{"compound": "tetragonal Mn5Pd2Au", "space_group": "P4/mmm", "method": "r2SCAN", "density [g/cm³]": 9.38, "energy above competing phases [meV/atom]": 51, "cohesive energy [eV/atom]": 3.82, "states at Fermi level [per eV per atom]": 0.50}
{"compound": "Rh2Pd3Bi4", "space_group": "C2/m", "method": "r2SCAN+rVV10", "density [g/cm³]": 12.12, "energy above competing phases [meV/atom]": 90, "cohesive energy [eV/atom]": 4.07, "states at Fermi level [per eV per atom]": 0.59}
{"compound": "monoclinic Y2VTe5", "space_group": "C2/m", "method": "r2SCAN+rVV10", "density [g/cm³]": 5.54, "energy above competing phases [meV/atom]": 185, "cohesive energy [eV/atom]": 4.34, "states at Fermi level [per eV per atom]": 0.40}
{"compound": "monoclinic Ge3N4", "space_group": "P21/c", "experiment": "Ge3N4 (phase not stated): density 5.24 g/cm³ (298 K)", "method": "r2SCAN", "density [g/cm³]": 6.30, "cohesive energy [eV/atom]": 4.34}
{"compound": "orthorhombic ZrB3", "space_group": "Pmma", "method": "r2SCAN", "density [g/cm³]": 5.38, "energy above competing phases [meV/atom]": 60, "cohesive energy [eV/atom]": 6.80, "states at Fermi level [per eV per atom]": 0.10}
{"compound": "La2PtGe2", "space_group": "P4/mbm", "method": "r2SCAN", "density [g/cm³]": 9.08, "energy above competing phases [meV/atom]": 139, "cohesive energy [eV/atom]": 5.23, "states at Fermi level [per eV per atom]": 0.33}
{"compound": "monoclinic BeSn2N2", "space_group": "P21", "method": "r2SCAN+rVV10", "density [g/cm³]": 6.44, "energy above competing phases [meV/atom]": 69, "cohesive energy [eV/atom]": 4.45, "states at Fermi level [per eV per atom]": 0.11}
{"compound": "triclinic Ru2VO5", "space_group": "P-1", "method": "r2SCAN+U", "density [g/cm³]": 6.05, "energy above competing phases [meV/atom]": 158, "states at Fermi level [per eV per atom]": 0.11}
{"compound": "MgPd9P12", "space_group": "P21/c", "system": "no spin", "method": "r2SCAN+rVV10", "density [g/cm³]": 6.30, "cohesive energy [eV/atom]": 4.30, "states at Fermi level [per eV per atom]": 0.166}
{"compound": "triclinic Ga2NbO5", "space_group": "P-1", "method": "HSE06", "density [g/cm³]": 5.60}
{"compound": "orthorhombic LiSr6Cu2O9", "space_group": "Immm", "method": "r2SCAN+U", "density [g/cm³]": 5.14, "energy above competing phases [meV/atom]": 15}
{"compound": "triclinic CaLaThB3N6", "space_group": "P-1", "method": "r2SCAN+rVV10", "density [g/cm³]": 5.94, "energy above competing phases [meV/atom]": 16, "cohesive energy [eV/atom]": 6.63}
{"compound": "monoclinic Ba3Sn3Bi4", "space_group": "P2/m", "method": "r2SCAN", "density [g/cm³]": 6.91, "energy above competing phases [meV/atom]": 19, "cohesive energy [eV/atom]": 3.18, "states at Fermi level [per eV per atom]": 0.30}
{"compound": "Co3RhSi2", "space_group": "P21/m", "method": "r2SCAN", "density [g/cm³]": 8.08, "energy above competing phases [meV/atom]": 40, "cohesive energy [eV/atom]": 5.24, "states at Fermi level [per eV per atom]": 0.49}
{"compound": "orthorhombic GeMo2N4", "space_group": "Aea2", "method": "r2SCAN", "density [g/cm³]": 6.72}
{"compound": "ZnCrTiSe3S", "space_group": "Cmcm", "method": "r2SCAN+rVV10", "density [g/cm³]": 5.10, "energy above competing phases [meV/atom]": 19, "cohesive energy [eV/atom]": 4.17}